optB88-vdW gives MgCu2VTe4 in #121 (lattice fixed to that of MgCu2SnTe4) a density of states within about 0.2 eV of the Fermi level of 0.513 states/eV per atom, a spin polarisation near the Fermi level of 88.52 % and a largest spin moment on one atom of 1.426 μB. r2SCAN gives InCl in #63 (biaxial ε∥ = -0.75%, (001) plane) an energy relative to the unstrained cell of 0.175 meV/atom and a mean in-plane stress, positive in tension of -0.129 GPa.